When POF3 [P-3m1] is calculated with r2SCAN+D4, the lattice energy is 48.1 kJ mol⁻¹.
We ran r2SCAN+rVV10 on CCl4 [I-42m, tetragonal] and found that its lattice energy is 49.7 kJ mol⁻¹.
We ran r2SCAN+rVV10 on Se2Br2 [Aea2] and found that its lattice energy is 87.6 kJ mol⁻¹ and its lattice energy without dispersion correction is 38.7 kJ mol⁻¹.
We ran r2SCAN+rVV10 on Hg2IBr [I4mm] and found that its lattice energy is 156.2 kJ mol⁻¹ and its lattice energy without dispersion correction is 92.4 kJ mol⁻¹.
When F5NRe [P-1, triclinic] is calculated with r2SCAN+rVV10, the lattice energy is 110.7 kJ mol⁻¹.
We ran rev-vdW-DF2 on BrCl2Ga [C2/m, monoclinic] and found that its lattice energy is 84.2 kJ mol⁻¹.
We ran r2SCAN+D4 on Br5GaGe [P-1, triclinic] and found that its lattice energy is 193.2 kJ mol⁻¹.
When ClN3S4 [P2_1/m, monoclinic] is calculated with r2SCAN+D4, the lattice energy is 118.0 kJ mol⁻¹.
When F7Re [P-1, triclinic] is calculated with r2SCAN+rVV10, the lattice energy is 59.0 kJ mol⁻¹.
When BiI3 [Pnma, orthorhombic] is calculated with r2SCAN+D4, the lattice energy is 104.2 kJ mol⁻¹.
When Hg2TaBr6 [P-1] is calculated with r2SCAN+rVV10, the lattice energy is 352.6 kJ mol⁻¹.
When C2Cl3O2Pt2 [P-1, triclinic] is calculated with r2SCAN+D4, the lattice energy is 181.3 kJ mol⁻¹.
We ran r2SCAN+D4 on AlCl3N2 [P6_3mc, hexagonal] and found that its lattice energy is 52.2 kJ mol⁻¹.
When SiH4 [I-42m] is calculated with r2SCAN+D3, the lattice energy is 19.8 kJ mol⁻¹.
We ran r2SCAN+D4 on HHgI [P4/nmm, tetragonal] and found that its lattice energy is 58.7 kJ mol⁻¹.
We ran r2SCAN+D4 on HgBrCl [Pnma] and found that its lattice energy is 79.1 kJ mol⁻¹.
When BrH3Si [Cmc2_1, orthorhombic] is calculated with r2SCAN+D4, the lattice energy is 34.1 kJ mol⁻¹ and the lattice energy without dispersion correction is 17.5 kJ mol⁻¹.
We ran r2SCAN+D4 on Br5V [C2/m, monoclinic] and found that its lattice energy is 143.3 kJ mol⁻¹.
We ran PBE+D3 on BrCl2P [Pnma, orthorhombic] and found that its lattice energy is 50.3 kJ mol⁻¹.
When HClO [P212121] is calculated with r2SCAN+D4, the lattice energy is 51.4 kJ mol⁻¹ and the lattice energy without dispersion correction is 43.4 kJ mol⁻¹.
When S18Cl2 [C2] is calculated with r2SCAN+D4, the lattice energy is 210.2 kJ mol⁻¹.